DFT results

| crystal | symmetry | case | functional | remark | result |
|---|---|---|---|---|---|
| amorphous In-Ga-Zn oxide (In:Ga:Zn = 2:3:1) | - | Ga atom (bonded to 4 O; 3.37 Å from the defect) at interstitial H (charge +1; as a hydroxyl; nearest metals Ga at 2.6 Å, Zn at 2.6 Å, In at 2.7 Å, In at 2.7 Å and In at 2.7 Å) | LAK on r2SCAN geometries | such values missed their lab check; a learned potential made the glass; the structure isn't a minimum in HSE06; includes a lasting rearrangement of the glass | ⁷¹Ga C_Q -8.1 MHz |
| tetragonal IrO2 | P4_2/mnm | vacancy-mediated migration of Sn, on Ir's site, paired with a vacancy of Ir | optB86b-vdW on r2SCAN geometries | not checked against measurements; a structure wasn't relaxed in its final electronic state | solute–vacancy binding energy (positive = attractive) 0.03 eV |
| low quartz (O2Si) | - | F substitutional on O next to a Mg substitutional on Si, in its lowest form at each charge | DD-r2SCAN | not checked against measurements | minimum eigenvalue of the elastic dipole tensor P(q = -1), electron chemical potential at the VBM (positive for a defect that expands the host) 1.3 eV; intermediate principal value of the elastic dipole tensor (positive = expansive) for charge state -1, Fermi level at the VBM 2.5 eV; highest elastic dipole principal value for the defect with charge -1, Fermi level at the top of the valence band (expansion positive) 7.9 eV |
| H interstitial in amorphous In-Hf-O (In:Hf = 5:1) | - | 155-atom sample no. 3, Fermi level at the conduction band minimum, against ½H2 | HSE06 (relaxed in HSE06) | a learned potential made the glass; not checked against measurements; includes a lasting rearrangement of the glass | minimum formation energy across sites in the -1 charge state (O–H configuration with two electrons trapped nearby) 0.38 eV |
| hydroxylated monoclinic HfO2(-111), with 2.3 terminal OH and 2.3 bridging OH per nm² | - | surface O atom (bonded to 2 Hf; 0.7 Å below the adsorbate-free surface's top heavy atom) beside the adsorbed product of the step O-H* + O-MoO2Cl* → (O)2MoO2* + HCl (earlier: MoO2Cl2 binds at O-H and loses Cl as HCl), coverage 0.76 per nm² | r2SCAN+rVV10 | the product may have lower forms | smallest bond length d(O–Hf) 1.96 Å; longest O–Hf bond length 1.97 Å |
| non-crystalline In–Ga–Zn oxide with [In]:[Ga]:[Zn] = 2:1:2 | - | O atom (bonded to 2 In, 1 Ga and 1 Zn at 1.85 to 2.58 Å), defect-free, quenched sample 6 | HSE06 on r2SCAN geometries | such values missed their lab check; a learned potential made the glass | ¹⁷O quadrupole coupling constant (C_Q) 3.79 MHz |
| lone Sr adatom on a suspended 1H-MoS2 sheet, one layer thick, where the three S columns around one ring are vacant | - | - | RPBE on r2SCAN+rVV10 geometries | the same calculation in r2SCAN+rVV10 missed its lab check; a lower state that displaces an atom of the sheet isn't counted | −ΔE_ads at the most stable site, relative to the free atom 3.99 eV; energy of the lowest-energy site referenced to the adatom on the pristine sheet -3.29 eV |
| transformation of HOCl plus Ge(OH)3(SiH3) into HCl plus Ge(OH)3(OSiH3) under aqueous conditions | - | undissociated molecules at 1 mol/L in pure water, no explicit solvent | ωB97M-V/SMD//B3LYP-D4 | checked against only a few measurements | Gibbs free energy of reaction at 25 °C -360.0 kJ mol⁻¹; electronic energy difference ΔE_el (products minus reactants) -363.1 kJ mol⁻¹ |